Relaxed structures from a DFT study of these cases:
- Ir in place of one Al atom in the top plane of the Al-terminated NiAl(100) surface
- Ir in place of one Al atom 2.9 Å below the Al-terminated NiAl(100) surface
- Ir in place of one Al atom 5.7 Å below the Al-terminated NiAl(100) surface

They can include metastable forms, forms that only their symmetry keeps from distorting, and reference structures, such as a clean host or a free molecule. Many lattices were held, and may come from another functional. Learned potentials proposed many of the starting structures, and made any amorphous part.

A slab (39 Al, 1 Ir and 32 Ni atoms), relaxed in rev-vdW-DF2 with the first 24 atoms held:
72
Lattice="8.1419 0 0 0 8.1419 0 0 0 25" pbc="T T F"
Al 2.035 0 5.5
Al 6.106 0 5.5
Al 0 2.035 5.5
Al 4.071 2.035 5.5
Al 2.035 4.071 5.5
Al 6.106 4.071 5.5
Al 0 6.106 5.5
Al 4.071 6.106 5.5
Ni 0 0 6.939
Ni 4.071 0 6.939
Ni 2.035 2.035 6.939
Ni 6.106 2.035 6.939
Ni 0 4.071 6.939
Ni 4.071 4.071 6.939
Ni 2.035 6.106 6.939
Ni 6.106 6.106 6.939
Al 2.035 0 8.379
Al 6.106 0 8.379
Al 0 2.035 8.379
Al 4.071 2.035 8.379
Al 2.035 4.071 8.379
Al 6.106 4.071 8.379
Al 0 6.106 8.379
Al 4.071 6.106 8.379
Ni 2.028 2.036 9.83
Ni 6.114 2.035 9.83
Ni 0 4.072 9.849
Ni 4.071 4.078 9.83
Ni 2.034 6.106 9.849
Ni 6.107 6.106 9.849
Ni 0 8.141 9.849
Ni 4.071 8.135 9.83
Al 4.071 2.036 11.231
Al 0 2.035 11.273
Al 2.028 4.079 11.267
Al 6.113 4.078 11.267
Al 0 6.106 11.289
Al 4.071 6.107 11.273
Al 2.028 8.135 11.267
Al 6.114 8.134 11.267
Ni 4.071 0.037 12.652
Ni 2.072 2.036 12.651
Ni 6.07 2.035 12.651
Ni 4.071 4.035 12.652
Ni 0 4.084 12.721
Ni 2.022 6.107 12.721
Ni 6.119 6.107 12.721
Ni 0 8.129 12.721
Al 0 2.035 14.089
Al 4.07 6.108 14.089
Al 2.085 0.052 14.161
Al 6.056 0.051 14.161
Al 4.071 2.036 14.203
Al 2.084 4.02 14.16
Al 6.056 4.02 14.161
Al 8.141 6.106 14.278
Ni 0 0.134 15.472
Ni -0.001 3.936 15.472
Ni 2.169 6.107 15.471
Ni 5.971 6.106 15.471
Ni 4.071 0.036 15.819
Ni 2.069 2.036 15.818
Ni 6.072 2.035 15.818
Ni 4.07 4.039 15.816
Al 0 2.035 17.01
Al 1.834 4.272 17.03
Al 6.307 4.271 17.03
Ir 0 6.106 16.974
Al 4.07 6.108 17.009
Al 1.835 7.942 17.031
Al 6.307 7.942 17.031
Al 4.07 2.038 17.104

A slab (39 Al, 1 Ir and 32 Ni atoms), relaxed in rev-vdW-DF2 with the first 24 atoms held:
72
Lattice="8.1419 0 0 0 8.1419 0 0 0 25" pbc="T T F"
Al 2.035 0 5.5
Al 6.106 0 5.5
Al 0 2.035 5.5
Al 4.071 2.035 5.5
Al 2.035 4.071 5.5
Al 6.106 4.071 5.5
Al 0 6.106 5.5
Al 4.071 6.106 5.5
Ni 0 0 6.939
Ni 4.071 0 6.939
Ni 2.035 2.035 6.939
Ni 6.106 2.035 6.939
Ni 0 4.071 6.939
Ni 4.071 4.071 6.939
Ni 2.035 6.106 6.939
Ni 6.106 6.106 6.939
Al 2.035 0 8.379
Al 6.106 0 8.379
Al 0 2.035 8.379
Al 4.071 2.035 8.379
Al 2.035 4.071 8.379
Al 6.106 4.071 8.379
Al 0 6.106 8.379
Al 4.071 6.106 8.379
Ni 8.134 0.009 9.84
Ni 2.027 2.043 9.84
Ni 6.115 2.028 9.84
Ni 0.008 4.063 9.84
Ni 4.08 4.08 9.834
Ni 2.044 6.116 9.834
Ni 6.098 6.097 9.834
Ni 4.061 8.133 9.834
Al 2.032 0.004 11.265
Al 0 2.036 11.335
Al 4.071 2.036 11.251
Al 2.067 4.102 11.258
Al 6.11 4.068 11.265
Al 0 6.106 11.25
Al 4.071 6.107 11.289
Al 6.075 8.111 11.258
Ni 6.057 1.996 12.616
Ni 2.085 2.075 12.618
Ni 0.041 4.121 12.618
Ni 8.102 8.093 12.616
Ni 4.036 0.004 12.729
Ni 4.107 4.067 12.729
Ni 2.032 6.142 12.729
Ni 6.111 6.073 12.729
Al 4.071 6.107 14.131
Al 6.166 0.061 14.165
Al 1.87 0.163 14.177
Al 4.072 2.035 14.171
Al 6.272 3.907 14.177
Al 1.978 4.013 14.164
Al 0 6.108 14.171
Ir -0.001 2.035 14.255
Ni 4.165 4.095 15.55
Ni 6.083 6.014 15.55
Ni 2.059 6.2 15.551
Ni 3.978 8.118 15.55
Ni 5.962 1.863 15.864
Ni 2.183 2.206 15.857
Ni 0.172 4.218 15.859
Ni 7.97 7.998 15.864
Al 0.003 2.038 16.788
Al 2 0.036 16.98
Al 6.143 4.035 16.979
Al 4.072 6.106 17.043
Al 2.205 4.238 17.106
Al 5.938 7.973 17.11
Al 4.071 2.036 17.164
Al 0.001 6.106 17.163

A slab (39 Al, 1 Ir and 32 Ni atoms), relaxed in rev-vdW-DF2 with the first 24 atoms held:
72
Lattice="8.1419 0 0 0 8.1419 0 0 0 25" pbc="T T F"
Al 2.035 0 5.5
Al 6.106 0 5.5
Al 0 2.035 5.5
Al 4.071 2.035 5.5
Al 2.035 4.071 5.5
Al 6.106 4.071 5.5
Al 0 6.106 5.5
Al 4.071 6.106 5.5
Ni 0 0 6.939
Ni 4.071 0 6.939
Ni 2.035 2.035 6.939
Ni 6.106 2.035 6.939
Ni 0 4.071 6.939
Ni 4.071 4.071 6.939
Ni 2.035 6.106 6.939
Ni 6.106 6.106 6.939
Al 2.035 0 8.379
Al 6.106 0 8.379
Al 0 2.035 8.379
Al 4.071 2.035 8.379
Al 2.035 4.071 8.379
Al 6.106 4.071 8.379
Al 0 6.106 8.379
Al 4.071 6.106 8.379
Ni 0.054 0 9.785
Ni 4.017 0 9.785
Ni 6.106 2.089 9.785
Ni 6.106 6.052 9.784
Ni 2.036 2.051 9.862
Ni 0.015 4.071 9.862
Ni 4.056 4.071 9.862
Ni 2.035 6.091 9.862
Al 2.035 0 11.263
Ir 6.106 0 11.312
Al 4.142 1.966 11.28
Al 8.071 1.966 11.28
Al 2.036 4.071 11.27
Al 6.106 4.071 11.263
Al 4.141 6.177 11.28
Al 8.071 6.176 11.28
Ni 2.036 2.059 12.677
Ni 0.023 4.071 12.678
Ni 4.048 4.071 12.678
Ni 2.035 6.084 12.677
Ni 0.114 0 12.77
Ni 3.956 0.001 12.77
Ni 6.107 2.149 12.77
Ni 6.106 5.992 12.771
Al 6.106 0 14.021
Al 2.034 0.001 14.199
Al 0.03 2.063 14.173
Al 4.042 2.064 14.173
Al 2.035 4.072 14.184
Al 6.107 4.07 14.199
Al 0.028 6.078 14.173
Al 4.04 6.08 14.173
Ni 4.086 0.001 15.601
Ni 6.108 2.017 15.598
Ni 6.104 6.123 15.599
Ni 8.124 8.141 15.601
Ni 2.037 2.039 15.725
Ni 0.003 4.07 15.722
Ni 4.069 4.072 15.721
Ni 2.033 6.106 15.724
Al 2.034 0.001 17.035
Al 6.105 0 16.985
Al 4.102 2.01 17.025
Al 8.113 2.007 17.024
Al 6.106 4.07 17.034
Al 4.097 6.134 17.024
Al 8.11 6.133 17.025
Al 2.036 4.072 17.051
